Calculated properties

When In2SnF4 [I4/mmm] is calculated with rVV10, the frequency of the lowest Γ-point optical mode (negative values denote imaginary frequencies) is 42.33 1/cm.
We ran PET-OMAD-S (machine-learned potential) on ordered PbGe₀.₅Sn₀.₅ [Pmm2, #25] and found that its frequency of the lowest Γ-point optical mode (negative values denote imaginary frequencies) is 16.87 1/cm.
We ran MS-PBEl on TaNbCu₃Al₃ [P4mm, #99] and found that its calculated electronic band gap is 0.00 eV.
When Ti₄GaAlN₂ [P-6m2, #187] is calculated with r2SCAN, the lattice constant a is 2.987 Å, the length of lattice vector c is 13.44 Å, the ρ is 5.057 g/cm^3 and the mean nearest-neighbour distance is 2.256 Å.
We ran LDA (VWN) on Ir2CuAl [P4/mmm] and found that its calculated electronic band gap is 0.00 eV.
When In4SeS3 [Cm] is calculated with HSE06+D3(BJ), the volume per atom is 26.2 Å3/atom.
We ran DD-r2SCANH on Ag₂VPO₆ [C2/m, #12] (+2% biaxial strain in the (010) plane) and found that its calculated electronic band gap is 4.08 eV.
When Au₂CuSn [R3m, #160] (-1.5% biaxial strain in the (10-10) plane) is calculated with HSE06, the calculated electronic band gap is 0.00 eV.
When Be₂CdHgTe₄ [I-4, #82] is calculated with PBEsol, the E_f is -0.29 eV atom⁻¹.
When LaRhAs [P63/mmc] is calculated with rev-vdW-DF2, the E_f is -1.08 eV atom⁻¹.
We ran SCAN+rVV10 on YInSSe [R3m] and found that its directionally averaged hole effective mass (harmonic mean) is 0.344 m_e.
We ran PBEsol on Ag₂HgGeTe₄ [I-42m, #121] (on the lattice of Ag2HgSnTe4) (remark: without LO-TO splitting) and found that its ω_max(Γ) is 201 1/cm.
When TlInSeBr₆ [I-4, #82] is calculated with r2SCAN, the volume per atom is 31.6 Å3/atom.
We ran r2SCAN+SOC on BaPdZn2 [R-3m] (+3.6% biaxial strain in the (0001) plane, other dimensions held) and found that its electronic DOS in a window of about ±0.2 eV centered on the Fermi energy is 0.530 states/eV per atom, its mean carrier speed at the Fermi energy is 5.460 10⁵ m/s, its strain energy Es is 28.90 meV atom⁻¹ and its mean biaxial stress (tension positive) is 4.955 GPa.
We ran PBEsol on BaGd2O3 [P-3m1] (remark: not the ground state) and found that its ρ is 8.716 g/cm^3, its mean nearest-neighbour distance is 2.434 Å, its lattice constant a is 3.509 Å, its length of lattice vector c is 8.929 Å and its average nearest-neighbor distance at the 6-coordinate Gd site is 2.404 Å.
We ran HSE06 on LaScNi₄In₂ [P-6m2, #187] (remark: without LO-TO splitting) and found that its ω_max(Γ) is 244 1/cm.